formula & system & method & remark & result \\
\hline
amorphous ternary oxide containing gallium and zinc in a mole ratio of 1 to 1 & Ga atom (bonded to 4 O; 3.88 Å from the defect) at an O vacancy holding two H (charge 0; as two H on metals; the missing O was bonded to 2 Ga and 1 Zn; nearest metals Ga at 1.7 Å, Ga at 2.0 Å, Zn at 2.4 Å, Zn at 3.0 Å and Zn at 3.3 Å) & r²SCAN & such values missed their lab check; a learned potential made the glass & ⁷¹Ga NMR quadrupolar coupling parameter C_Q 14.5 MHz; quadrupolar asymmetry parameter η$_{Q}$ 0.70 \\
amorphous ternary oxide containing gallium and zinc in a mole ratio of 2 to 1 & Ga atom (bonded to 5 O; to 4 O without the defect; 3.55 Å from the defect) at an O vacancy holding two H (charge 0; as two H on metals; the missing O was bonded to 2 Ga and 1 Zn; nearest metals Ga at 2.0 Å, Zn at 2.0 Å, Ga at 2.3 Å, Ga at 3.2 Å and Ga at 3.2 Å) & HSE06 on r²SCAN geometries & such values missed their lab check; a learned potential made the glass & ⁷¹Ga NMR quadrupolar coupling parameter C_Q -20.5 MHz \\
amorphous ternary oxide containing gallium and zinc in a mole ratio of 5 to 1 & Ga atom (bonded to 4 O; to 5 O without the defect; 2.38 Å from the defect) at an O vacancy (charge +2; the missing O was bonded to 4 Ga; nearest metals Ga at 2.0 Å, Ga at 2.1 Å, Ga at 2.3 Å, Ga at 2.4 Å and Ga at 3.6 Å) & LAK on r²SCAN geometries & such values missed their lab check; a learned potential made the glass & ⁷¹Ga NMR quadrupolar coupling parameter C_Q 25.4 MHz \\
amorphous Ga2O3 & Ga atom (bonded to 5 O; 3.81 Å from the defect) at an O vacancy (charge 0; the missing O was bonded to 3 Ga; nearest metals Ga at 1.6 Å, Ga at 1.7 Å, Ga at 1.8 Å, Ga at 3.2 Å and Ga at 3.4 Å) & r²SCAN & such values missed their lab check; a learned potential made the glass & ⁷¹Ga NMR quadrupolar coupling parameter C_Q -17.0 MHz; quadrupolar asymmetry parameter η$_{Q}$ 0.32 \\
amorphous ternary oxide containing gallium and zinc in a mole ratio of 1 to 2 & Ga atom (bonded to 4 O; 3.57 Å from the defect) at interstitial H (charge -1; as H on metal; nearest metals Zn at 1.6 Å, Zn at 1.6 Å, Ga at 3.0 Å, Zn at 3.5 Å and Zn at 3.6 Å) & HSE06 on r²SCAN geometries & such values missed their lab check; a learned potential made the glass; usually not the lowest form at this charge; includes a lasting rearrangement of the glass & ⁷¹Ga NMR quadrupolar coupling parameter C_Q -16.0 MHz \\
amorphous ternary oxide containing indium and gallium in a mole ratio of 1 to 1 & Ga atom (bonded to 4 O at 1.81 to 1.88 Å), defect-free, quenched sample 5 & LAK on r²SCAN geometries & such values missed their lab check; a learned potential made the glass; the sign means little, as η is near 1 & ⁷¹Ga NMR quadrupolar coupling parameter C_Q 13.7 MHz \\
amorphous ternary oxide containing indium and gallium in a mole ratio of 1 to 5 & Ga atom (bonded to 5 O; 3.33 Å from the defect) at an O vacancy (charge +2; the missing O was bonded to 1 In and 2 Ga; nearest metals Ga at 2.2 Å, Ga at 2.4 Å, Ga at 2.8 Å, Ga at 2.8 Å and In at 2.9 Å) & LAK on r²SCAN geometries & such values missed their lab check; a learned potential made the glass & ⁷¹Ga NMR quadrupolar coupling parameter C_Q -22.4 MHz \\
a-In–Ga–Zn–O with cation ratio In:Ga:Zn = 1:4:1 & Ga atom (neighbours O at 1.84, 1.86 and 1.89 Å; H at 1.59 Å; nearest metal Ga at 3.06 Å; 1.59 Å from the defect) at an O vacancy holding one H (charge -1; as H on metal; the missing O was bonded to 1 In and 3 Ga; nearest metals Ga at 1.8 Å, Ga at 2.0 Å, In at 2.5 Å, Ga at 2.5 Å and Ga at 3.1 Å) & r²SCAN & such values missed their lab check; a learned potential made the glass; metals trap two of the electrons, and in HSE06 such forms are almost never as stable as charge +1; the sign means little, as η is near 1 & ⁷¹Ga NMR quadrupolar coupling parameter C_Q 8.9 MHz; quadrupolar asymmetry parameter η$_{Q}$ 0.96 \\
amorphous ternary oxide containing indium and gallium in a mole ratio of 1 to 2 & Ga atom (with a share of the trapped electrons; neighbours O at 1.82, 1.98 and 1.99 Å; nearest metal Ga at 2.42 Å; 1.44 Å from the defect) at an O vacancy (charge 0; the missing O was bonded to 3 Ga; nearest metals Ga at 1.4 Å, Ga at 1.6 Å, Ga at 2.3 Å, In at 3.2 Å and In at 3.7 Å) & HSE06 on r²SCAN geometries & such values missed their lab check; a learned potential made the glass; includes a lasting rearrangement of the glass & ⁷¹Ga NMR quadrupolar coupling parameter C_Q -30.6 MHz; quadrupolar asymmetry parameter η$_{Q}$ 0.29 \\
amorphous ternary oxide containing indium and gallium in a mole ratio of 2 to 1 & Ga atom (bonded to 4 O at 1.83 to 1.95 Å), defect-free, quenched sample 7 & LAK on r²SCAN geometries & such values missed their lab check; a learned potential made the glass & ⁷¹Ga NMR quadrupolar coupling parameter C_Q 27.4 MHz \\
amorphous InGaZnO4 & Ga atom (neighbours O at 1.83, 1.90 and 1.91 Å; H at 1.52 Å; nearest metal Zn at 2.85 Å; 1.52 Å from the defect) at an O vacancy holding one H (charge -1; as H on metal; the missing O was bonded to 1 In, 1 Ga and 1 Zn; nearest metals Zn at 1.7 Å, In at 1.9 Å, Ga at 2.3 Å, Ga at 2.6 Å and Ga at 3.1 Å) & HSE06 on r²SCAN geometries & such values missed their lab check; a learned potential made the glass; it may ionize in a larger cell; metals trap two of the electrons, and in HSE06 such forms are almost never as stable as charge +1 & ⁷¹Ga NMR quadrupolar coupling parameter C_Q -37.0 MHz; quadrupolar asymmetry parameter η$_{Q}$ 0.43 \\
amorphous In-Ga oxide (In:Ga = 3:1) & Ga atom (bonded to 5 O; to 6 O without the defect; 2.21 Å from the defect) at an O vacancy holding two H (charge +2; as one H on metal and a hydroxyl; the missing O was bonded to 3 In and 1 Ga; nearest metals In at 2.1 Å, Ga at 2.2 Å, In at 2.2 Å, In at 2.5 Å and In at 3.4 Å) & r²SCAN & such values missed their lab check; a learned potential made the glass & ⁷¹Ga NMR quadrupolar coupling parameter C_Q -15.0 MHz; quadrupolar asymmetry parameter η$_{Q}$ 0.82 \\
a-In–Ga–Zn–O with cation ratio In:Ga:Zn = 3:2:1 & Ga atom (bonded to 5 O at 1.82 to 2.07 Å), defect-free, quenched sample 8 & LAK on r²SCAN geometries & such values missed their lab check; a learned potential made the glass & ⁷¹Ga NMR quadrupolar coupling parameter C_Q -17.5 MHz \\
amorphous In-Ga-Zn oxide (In:Ga:Zn = 1:2:1) & Ga atom (bonded to 4 O; 2.55 Å from the defect) at an O vacancy (charge +2; the missing O was bonded to 2 Ga and 2 Zn; nearest metals Ga at 2.1 Å, Zn at 2.2 Å, Zn at 2.5 Å, Ga at 2.6 Å and Ga at 3.4 Å) & r²SCAN & such values missed their lab check; a learned potential made the glass & ⁷¹Ga NMR quadrupolar coupling parameter C_Q -15.9 MHz; quadrupolar asymmetry parameter η$_{Q}$ 0.77 \\